Calculated properties

r2SCAN predicts that rhombohedral Ag2In2LaSc2 [R-3m] has a mean net atomic charge of La from Bader analysis of 1.46 e, a mean net atomic charge of Sc from Bader analysis of 1.39 e, a mean net atomic charge of Ag from Bader analysis of -1.06 e and a mean net atomic charge of In from Bader analysis of -1.06 e. r2SCAN+rVV10 gives orthorhombic rubidium guanidinate [Pnma] a mean net atomic charge of Rb from Bader analysis of 0.85 e, a mean net atomic charge of C from Bader analysis of 1.58 e, a mean net atomic charge of N from Bader analysis of -1.34 e and a mean net atomic charge of H from Bader analysis of 0.40 e. r2SCAN gives monoclinic Ga2GeO6Sr [C2/c] a mean net atomic charge of Sr from Bader analysis of 1.67 e, a mean net atomic charge of Ga from Bader analysis of 1.96 e, a mean net atomic charge of Ge from Bader analysis of 2.48 e and a mean net atomic charge of O from Bader analysis of -1.34 e. r2SCAN predicts that hexagonal B4TaU [P6/mmm] has a mean net atomic charge of U from Bader analysis of 1.17 e, a mean net atomic charge of Ta from Bader analysis of 1.59 e and a mean net atomic charge of B from Bader analysis of -0.69 e.